Crystal; Symmetry; System; Method; Remark; Result
Au2HgSe2SiTe2; Fmm2; -; DFT-HSE06; -; theoretical E_gap 0.21 eV
Au2BaO4; I41/a; +2.4% uniaxial strain along [001]; WC; -; "strain energy per atom 4.250 meV atom⁻¹; stress along the uniaxial loading direction (positive for tension) 3.821 GPa"
Al2In3Zr3; P-62m; -; DFT-HSE06; -; frequency of the lowest Γ-point optical mode (negative values denote imaginary frequencies) 79.87 1/cm
AlAs4Ga5P2; R3; -; SevenNet-0 (machine-learned potential); -; E_f -0.41 eV/atom
Ca4O10Zr3; I4/mmm; -; DFT-PBEsol; without LO-TO splitting; top zone-centre optical mode 790 1/cm
Ru2RhNiAl4; Pmm2; -2% uniaxial strain along [100]; DFT-r2SCAN; -; mean atomic volume 12.8 Å3/atom
AlNi4Zn3; I4/mmm; at 7.5 GPa; DFT-r2SCAN; -; relative volume variation -3.925 %
Br2H4MoRb2; I4/mmm; -; DFT-r2SCAN; without LO-TO splitting; top zone-centre optical mode 1656 1/cm
As4Hg2SiSn; I-4; -; TASK; doubtful: the gap is so narrow that the bands may be crossed or inverted; theoretical direct band gap 0.018 eV
InN4Sc2Y; I-4m2; -; MACE-MPA-0 (machine-learned potential); without LO-TO splitting; top zone-centre optical mode 492 1/cm
F2IRb; P63/mmc; -; r2SCAN+D3(BJ); -; theoretical direct band gap 2.544 eV
AlRhZn2; I-4m2; -; DFT-HSE06; -; E_f -0.56 eV/atom
Be4IrTl; F-43m; -; PET-OMAD-S (machine-learned potential); -; mean atomic volume 11.0 Å3/atom
MoSe2Te2V; P3m1; -; DFT-PBEsol; doubtful: it includes the strain energy of another functional's geometry; E_f -0.44 eV/atom
CGe2Pt3Ti3; I-4m2; -; DFT-HSE06; -; theoretical E_gap 1.36 eV
H4Rb4S3Te; Cm; -; DFT-r2SCAN; -; static εr 6.8